Computed values

Compound & Case & Method & Remark & Result \\
\hline
Re-substituted ZnO (P63mc, Zn-site dopant fraction 2.78%, dopant concentration 1.2×10²¹ cm⁻³) & neutral dopants repeated periodically, r2SCAN lattice constants of the undoped host, site symmetry 1, SOC neglected & HSE06 on r²SCAN geometries & not checked against measurements; another form is close in energy, and other methods may prefer it; the conduction band edge is ill-defined & shift on doping of the lowest level into which the conduction band edge splits (minority spin) -0.929 eV; spectral weight of the lowest level into which the conduction band edge splits (minority spin) 40 %; shift on doping of the second-lowest level into which the conduction band edge splits (minority spin) 0.511 eV; spectral weight of the second-lowest level into which the conduction band edge splits (minority spin) 55 % \\
MgZnO$_{2}$ in space group Pmc2₁ doped to 2.6×10²¹ cm⁻³ with W on the Mg sublattice (12.5% of sites) & ordered alloy, neutral dopants in a periodic supercell, undoped r2SCAN lattice parameters, without SOC & HSE06 on r²SCAN geometries & not checked against measurements; the host is distorted throughout the cell; the conduction band edge is ill-defined & shift on doping of the lowest level into which the conduction band edge splits (minority spin) -1.643 eV; spectral weight of the lowest level into which the conduction band edge splits (minority spin) 47 %; shift on doping of the second-lowest level into which the conduction band edge splits (minority spin) 1.044 eV; spectral weight of the second-lowest level into which the conduction band edge splits (minority spin) 44 % \\
4H-SiC (P63mc) with Ti on 6.25% of the C sites (3.0×10²¹ cm⁻³) & periodic array of neutral dopants, site beside 4 Si (quasi-cubic), at the undoped r2SCAN lattice, site symmetry m, no spin-orbit coupling & DFT (r2SCAN) & not checked against measurements; the structure may be peculiar to so small a cell; the conduction band edge is ill-defined & shift on doping of the lowest level into which the conduction band edge splits -1.132 eV; spectral weight of the lowest level into which the conduction band edge splits 10 %; shift on doping of the second-lowest level into which the conduction band edge splits -0.185 eV; spectral weight of the second-lowest level into which the conduction band edge splits 21 %; shift on doping of the third-lowest level into which the conduction band edge splits -0.070 eV; spectral weight of the third-lowest level into which the conduction band edge splits 16 % \\
2H-WSe$_{2}$ (P63/mmc) doped on the Se site to Sb/(Sb + Se) = 6.25% (2.0×10²¹ cm⁻³) & layered bulk, periodic dopants (q = 0), undoped r2SCAN+rVV10 cell, w/o SOC & LAK on r²SCAN+rVV10 geometries & not checked against measurements & shift on doping of the lowest level into which the conduction band edge splits (minority spin) 0.042 eV; spectral weight of the lowest level into which the conduction band edge splits (minority spin) 82 %; shift on doping of the second-lowest level into which the conduction band edge splits (minority spin) 0.179 eV; spectral weight of the second-lowest level into which the conduction band edge splits (minority spin) 8 % \\
MgZnO$_{2}$ in space group Pmc2₁ with 3.12% Mo substitution on the Mg sublattice, 6.6×10²⁰ cm⁻³ & ordered alloy, periodic array of neutral dopants, at the undoped r2SCAN lattice, site symmetry 1, no spin-orbit coupling & TASK on r²SCAN geometries & not checked against measurements; another form is close in energy, and other methods may prefer it; dopant states pin the Fermi level, so the carrier count is an estimate & shift on doping of the lowest level into which the conduction band edge splits (majority spin) -0.523 eV; spectral weight of the lowest level into which the conduction band edge splits (majority spin) 16 %; shift on doping of the second-lowest level into which the conduction band edge splits (majority spin) -0.029 eV; spectral weight of the second-lowest level into which the conduction band edge splits (majority spin) 81 % \\
Zn2SnO4 (P4122) with Sb on 3.12% of the Zn sites (7.7×10²⁰ cm⁻³) & periodic array of neutral dopants, site beside 4 O, at the undoped r2SCAN lattice, site symmetry 2, no spin-orbit coupling & TASK on r²SCAN geometries & not checked against measurements & shift on doping of the lowest level into which the conduction band edge splits -2.047 eV; spectral weight of the lowest level into which the conduction band edge splits 16 %; shift on doping of the second-lowest level into which the conduction band edge splits 0.193 eV; spectral weight of the second-lowest level into which the conduction band edge splits 82 % \\
Si$_{3}$Ge (space group P-4m2) in which Se replaces 6.25% of the Ge atoms (7.5×10²⁰ cm⁻³) & ordered alloy, neutral dopants in a periodic supercell, undoped r2SCAN lattice parameters, without SOC & DFT (r2SCAN) & not checked against measurements; its carriers are neither clearly free nor bound; the conduction band edge is ill-defined & shift on doping of the lowest level into which the conduction band edge splits -0.340 eV; spectral weight of the lowest level into which the conduction band edge splits 72 %; shift on doping of the second-lowest level into which the conduction band edge splits 0.232 eV; spectral weight of the second-lowest level into which the conduction band edge splits 19 % \\
S-doped 3C-SiC (F-43m) with 6.25% of the Si sites substituted (3.0×10²¹ cm⁻³) & regular array of uncharged dopant atoms, r2SCAN-optimized cell of the undoped host, site point group 3m, spin-orbit effects omitted & HSE06 on r²SCAN geometries & not checked against measurements; another form is close in energy, and other methods may prefer it; the conduction band edge is ill-defined & shift on doping of the lowest level into which the conduction band edge splits -2.170 eV; spectral weight of the lowest level into which the conduction band edge splits 7 %; shift on doping of the second-lowest level into which the conduction band edge splits -1.266 eV; spectral weight of the second-lowest level into which the conduction band edge splits 8 %; shift on doping of the third-lowest level into which the conduction band edge splits 0.091 eV; spectral weight of the third-lowest level into which the conduction band edge splits 65 % \\
c-ZnS:I (F-43m) with I_S on 6.25% of S sites, 1.6×10²¹ cm⁻³ & periodic dopants in charge state q = 0, undoped lattice parameters from r2SCAN, w/o SOC & LAK on r²SCAN geometries & not checked against measurements & shift on doping of the lowest level into which the conduction band edge splits -0.136 eV; spectral weight of the lowest level into which the conduction band edge splits 69 %; shift on doping of the second-lowest level into which the conduction band edge splits 0.506 eV; spectral weight of the second-lowest level into which the conduction band edge splits 30 % \\
4H-SiC (P63mc) with Be on 6.25% of the Si sites (3.0×10²¹ cm⁻³) & periodic array of neutral dopants, site beside 4 C (hexagonal), at the undoped r2SCAN lattice, site symmetry 3m, no spin-orbit coupling & DFT (r2SCAN) & not checked against measurements; another form is close in energy, and other methods may prefer it; its carriers are neither clearly free nor bound & shift on doping of the lowest level into which the conduction band edge splits (minority spin) 0.150 eV; spectral weight of the lowest level into which the conduction band edge splits (minority spin) 65 %; shift on doping of the second-lowest level into which the conduction band edge splits (minority spin) 0.493 eV; spectral weight of the second-lowest level into which the conduction band edge splits (minority spin) 24 %; shift on doping of the third-lowest level into which the conduction band edge splits (minority spin) 0.640 eV; spectral weight of the third-lowest level into which the conduction band edge splits (minority spin) 9 % \\
N-doped InP (F-43m, 6.25% of P sites substituted, 1.2×10²¹ cm⁻³) & periodic doping, neutral charge state, lattice vectors held at pristine r2SCAN+rVV10 values, SOC off & LAK on r²SCAN geometries & not checked against measurements & shift on doping of the lowest level into which the conduction band edge splits -0.672 eV; spectral weight of the lowest level into which the conduction band edge splits 74 %; shift on doping of the second-lowest level into which the conduction band edge splits 0.871 eV; spectral weight of the second-lowest level into which the conduction band edge splits 15 %; shift on doping of the third-lowest level into which the conduction band edge splits 1.488 eV; spectral weight of the third-lowest level into which the conduction band edge splits 9 % \\
silicon (space group Fd-3m) with a substitutional vanadium concentration of 1.5×10²¹ atoms/cm³ (3.12 at.%) & periodic dopants in charge state q = 0, undoped lattice parameters from r2SCAN, w/o SOC & LAK on r²SCAN geometries & not checked against measurements; its carriers are neither clearly free nor bound & shift on doping of the lowest level into which the conduction band edge splits (majority spin) 0.106 eV; spectral weight of the lowest level into which the conduction band edge splits (majority spin) 60 %; shift on doping of the second-lowest level into which the conduction band edge splits (majority spin) 0.541 eV; spectral weight of the second-lowest level into which the conduction band edge splits (majority spin) 25 % \\